First-principles data

HfPdFeGa in I-4m2, +3.6% shear strain between [001] and [110] / MGGAC / total magnetic moment per atom: 0.00 μ_B/atom
C7H5NTe5 in P-1 / r²SCAN+D4 (remark: doubtful: the cells may differ in a second way, such as a distortion that only some of them made, so their differences needn't come from the stated change) / calculated E_g^dir: 0.484 eV
RhPdNi2Sn2 in P4mm / r2SCAN / heat of formation: -0.26 eV/atom
Ag2CuSn in P4/mmm / HSE06 / calculated E_gap: 0.00 eV
Ga3Al5PAs7 in Pm, +0.8% uniaxial strain along [001] / GLLB-SC / calculated E_gap: 1.86 eV
Sc8Fe2InGa5 in I4/mmm / r2SCAN / volume: 18.1 Å³/atom
Pb2HgS3 in I4/mmm / r2SCAN / electronic DOS in a window of about ±0.2 eV centered on the Fermi energy: 0.068 states/eV per atom
RuGe2 in P4/mmm / SCAN / electronic DOS in a window of about ±0.2 eV centered on the Fermi energy: 0.187 states/eV per atom / average v_F: 3.243 10⁵ m/s
AgCuAlInTe4 in I-4 / r2SCAN / VRH shear modulus G: 19.56 GPa / E_Hill: 51.78 GPa / single-crystal elastic constant C11: 65.74 GPa / single-crystal elastic constant C12: 42.08 GPa / single-crystal elastic constant C13: 40.16 GPa
MgGaAlSe2TeS in P1, P1 order with 67% unlike pairs / r2SCAN / relative energy vs. the P1 ordering with 100% heteroatomic pairs: 1.567 meV per atom
MoOs3 in Pmmn / r2SCAN / electronic DOS in a window of about ±0.2 eV centered on the Fermi energy: 0.755 states/eV per atom
MnRuBi3 in Cmmm / PBEsol+DMFT / largest long-lived d-shell local moment in the paramagnetic state: 3.997 μB / largest instantaneous d-electron local moment: 4.070 μB
Zr2Nb3CrN6 in P3m1, spins alternating (0001) planes / HSE06 / total magnetic moment per atom: 0.00 μ_B/atom
Zr2CrN in P63/mmc / HSE06 (remark: not the ground state; doubtful: it includes the strain energy of another functional's geometry) / heat of formation: -0.73 eV/atom
chrome carbide in Cmcm, +2.4% uniaxial strain along [010] / HSE12 / calculated E_gap: 0.00 eV [experiment: unstrained Cr3C2 (Pnma): band gap 0 eV (metallic, no gap)]
In3Ag2Co2Sb3 in P3m1, -3.6% uniaxial strain along [1-100], other dimensions held / HSEsol+SOC / calculated E_gap: 0.00 eV